[DFT (r2SCAN)] TbBiNb2O8 (terbium bismuth niobium oxide) (P2, #3): d_h = 2.6 pC/N, lowest eigenvalue of the piezoelectric strain tensor d_3jk (field along polar axis 3) = -3.5 pC/N, largest shear piezoelectric strain constant = 10.7 pC/N, maximum thickness-shear mode (TSM) coupling k² = 1.9 %
[DFT (r2SCAN)] LiSrAlH6 (lithium strontium aluminum hydride) (F-43m, #216): d_h = 0.0 pC/N, largest shear piezoelectric strain constant = 0.8 pC/N, maximum thickness-shear mode (TSM) coupling k² = 0.0 %
[DFT (r2SCAN)] B2 Cs3 O12 Ta3 (P31m, #157): d_h = 46.9 pC/N, lowest eigenvalue of the piezoelectric strain tensor d_3jk (field along polar axis 3) = -12.8 pC/N, largest shear piezoelectric strain constant = 66.4 pC/N, maximum thickness-shear mode (TSM) coupling k² = 43.6 %
[DFT (r2SCAN)] Sm3NbO7 (samarium niobium oxide) (Ama2, #40): d_h = 25.5 pC/N, lowest eigenvalue of the piezoelectric strain tensor d_3jk (field along polar axis 3) = -8.1 pC/N, largest shear piezoelectric strain constant = 34.2 pC/N, maximum thickness-shear mode (TSM) coupling k² = 15.5 %
[DFT (r2SCAN)] TiGeO4 (P21212): d_h = 0.0 pC/N, largest shear piezoelectric strain constant = 11.5 pC/N, maximum thickness-shear mode (TSM) coupling k² = 3.2 %
[DFT (r2SCAN)] NaDyTi2O6 (Pmc21): d_h = 17.9 pC/N, lowest eigenvalue of the piezoelectric strain tensor d_3jk (field along polar axis 3) = -3.3 pC/N, largest shear piezoelectric strain constant = 56.9 pC/N, maximum thickness-shear mode (TSM) coupling k² = 32.9 %
[DFT (r2SCAN)] ZnO (zinc oxide): d_h = 0.1 pC/N, lowest eigenvalue of the piezoelectric strain tensor d_3jk (field along polar axis 3) = -5.9 pC/N, largest shear piezoelectric strain constant = 16.7 pC/N, maximum thickness-shear mode (TSM) coupling k² = 14.5 %
[DFT (r2SCAN)] As3 F10 Na1 (P63, #173): d_h = 13.8 pC/N, lowest eigenvalue of the piezoelectric strain tensor d_3jk (field along polar axis 3) = 0.3 pC/N, largest shear piezoelectric strain constant = 40.2 pC/N, maximum thickness-shear mode (TSM) coupling k² = 11.4 %
[DFT (r2SCAN)] BaZnF4 (barium zinc fluoride) (Cmc21, #36): d_h = 7.6 pC/N, lowest eigenvalue of the piezoelectric strain tensor d_3jk (field along polar axis 3) = -6.5 pC/N, largest shear piezoelectric strain constant = 23.4 pC/N
[DFT (r2SCAN)] B2 K3 O12 Ta3 (P-62m, #189): d_h = 0.0 pC/N, largest shear piezoelectric strain constant = 3.5 pC/N, maximum thickness-shear mode (TSM) coupling k² = 0.7 %
[DFT (r2SCAN)] Ac1 H1 Li1 Sb1 (P3m1, #156): d_h = 5.6 pC/N, lowest eigenvalue of the piezoelectric strain tensor d_3jk (field along polar axis 3) = -4.0 pC/N, maximum shear piezoelectric coefficient over all crystal orientations = 16.9 pC/N, maximum thickness-shear mode (TSM) coupling k² = 5.5 %
[DFT (r2SCAN)] H1 O2 Rh1 (Pmn21, #31): d_h = 3.8 pC/N, lowest eigenvalue of the piezoelectric strain tensor d_3jk (field along polar axis 3) = 0.5 pC/N, largest shear piezoelectric strain constant = 2.0 pC/N, maximum thickness-shear mode (TSM) coupling k² = 0.1 %
[r2SCAN+rVV10] LiCaScN2 (lithium calcium scandium nitride) (P3m1, #156): d_h = 3.2 pC/N, lowest eigenvalue of the piezoelectric strain tensor d_3jk (field along polar axis 3) = -2.1 pC/N, largest shear piezoelectric strain constant = 15.7 pC/N, maximum thickness-shear mode (TSM) coupling k² = 8.0 %
[DFT (r2SCAN)] LiTbCr2O8 (P-4n2): d_h = 0.0 pC/N, largest shear piezoelectric strain constant = 3.4 pC/N, maximum thickness-shear mode (TSM) coupling k² = 0.1 %
[DFT (r2SCAN)] Ge2 Li2 O5 (Ccc2, #37): d_h = 1.0 pC/N, lowest eigenvalue of the piezoelectric strain tensor d_3jk (field along polar axis 3) = -6.0 pC/N, largest shear piezoelectric strain constant = 11.2 pC/N, maximum thickness-shear mode (TSM) coupling k² = 8.8 %
[DFT (r2SCAN)] Bi2ScAlO6 (bismuth scandium aluminum oxide) (R3, #146): d_h = 32.1 pC/N, lowest eigenvalue of the piezoelectric strain tensor d_3jk (field along polar axis 3) = 6.3 pC/N, largest shear piezoelectric strain constant = 121.9 pC/N, maximum thickness-shear mode (TSM) coupling k² = 44.3 %
[DFT (r2SCAN)] Ba3 O4 (Imm2, #44): d_h = 4.9 pC/N, lowest eigenvalue of the piezoelectric strain tensor d_3jk (field along polar axis 3) = -3.7 pC/N, largest shear piezoelectric strain constant = 11.4 pC/N, maximum thickness-shear mode (TSM) coupling k² = 3.1 %
[r2SCAN+rVV10] Rb6HgS4 (rubidium mercury sulfide) (P63mc, #186): d_h = 7.4 pC/N, lowest eigenvalue of the piezoelectric strain tensor d_3jk (field along polar axis 3) = -10.9 pC/N, largest shear piezoelectric strain constant = 31.6 pC/N, maximum thickness-shear mode (TSM) coupling k² = 9.7 %
[DFT (r2SCAN)] Ca1 H1 O4 Ta1 (Pc, #7): d_h = 7.0 pC/N, largest shear piezoelectric strain constant = 20.0 pC/N, maximum thickness-shear mode (TSM) coupling k² = 10.1 %
[DFT (r2SCAN)] hexagonal BiPO4 (P3121): d_h = 0.0 pC/N, largest shear piezoelectric strain constant = 41.4 pC/N, maximum thickness-shear mode (TSM) coupling k² = 23.6 %
[r2SCAN+rVV10] F4 K2 O1 Ti1 (P4mm, #99): d_h = 16.7 pC/N, lowest eigenvalue of the piezoelectric strain tensor d_3jk (field along polar axis 3) = -3.3 pC/N, largest shear piezoelectric strain constant = 20.1 pC/N, maximum thickness-shear mode (TSM) coupling k² = 7.4 %
[DFT (r2SCAN)] K3VO4 (potassium vanadium oxide) (I-42m, #121): d_h = 0.0 pC/N, largest shear piezoelectric strain constant = 60.5 pC/N, maximum thickness-shear mode (TSM) coupling k² = 28.0 %
[DFT (r2SCAN)] PbF2 (lead fluoride) (P63mc, #186): d_h = 33.0 pC/N, lowest eigenvalue of the piezoelectric strain tensor d_3jk (field along polar axis 3) = 3.8 pC/N, largest shear piezoelectric strain constant = 129.9 pC/N, maximum thickness-shear mode (TSM) coupling k² = 39.9 %
[DFT (r2SCAN)] Na2BaSnS4 (sodium barium tin sulfide) (I-42d, #122): d_h = 0.0 pC/N, largest shear piezoelectric strain constant = 5.8 pC/N, maximum thickness-shear mode (TSM) coupling k² = 0.3 %
[DFT (r2SCAN)] BeTiO3 (beryllium titanium oxide) (Amm2, #38): d_h = 1.7 pC/N, lowest eigenvalue of the piezoelectric strain tensor d_3jk (field along polar axis 3) = -0.7 pC/N, largest shear piezoelectric strain constant = 9.2 pC/N, maximum thickness-shear mode (TSM) coupling k² = 3.1 %
[DFT (r2SCAN)] KHClF (Ima2): d_h = 5.6 pC/N, lowest eigenvalue of the piezoelectric strain tensor d_3jk (field along polar axis 3) = -14.5 pC/N, largest shear piezoelectric strain constant = 33.1 pC/N, maximum thickness-shear mode (TSM) coupling k² = 12.1 %
[DFT (r2SCAN)] Ga2O3 (gallium oxide) (P21, #4): d_h = 2.8 pC/N, lowest eigenvalue of the piezoelectric strain tensor d_3jk (field along polar axis 3) = -6.1 pC/N, largest shear piezoelectric strain constant = 15.2 pC/N, maximum thickness-shear mode (TSM) coupling k² = 9.1 %
[r2SCAN+rVV10] KAsP2S6 (P21): d_h = 11.8 pC/N, lowest eigenvalue of the piezoelectric strain tensor d_3jk (field along polar axis 3) = -6.5 pC/N, largest shear piezoelectric strain constant = 33.0 pC/N, maximum thickness-shear mode (TSM) coupling k² = 2.9 %
[DFT (r2SCAN)] Na2ThF6 (sodium thorium fluoride) (P321, #150): d_h = 0.0 pC/N, largest shear piezoelectric strain constant = 10.7 pC/N, maximum thickness-shear mode (TSM) coupling k² = 3.5 %
[DFT (r2SCAN)] CsNbMoO6 (cesium niobium molybdenum oxide) (Ima2, #46): d_h = 1.6 pC/N, lowest eigenvalue of the piezoelectric strain tensor d_3jk (field along polar axis 3) = -26.3 pC/N, largest shear piezoelectric strain constant = 139.7 pC/N, maximum thickness-shear mode (TSM) coupling k² = 45.3 %
[DFT (r2SCAN)] Li3VS4 (P-43m): d_h = 0.0 pC/N, largest shear piezoelectric strain constant = 6.7 pC/N, maximum thickness-shear mode (TSM) coupling k² = 0.4 %
[DFT (r2SCAN)] ordered Cs0.2Li0.8Cl (Pmc21, #26): d_h = 5.5 pC/N, lowest eigenvalue of the piezoelectric strain tensor d_3jk (field along polar axis 3) = -16.9 pC/N, largest shear piezoelectric strain constant = 39.7 pC/N, maximum thickness-shear mode (TSM) coupling k² = 18.5 %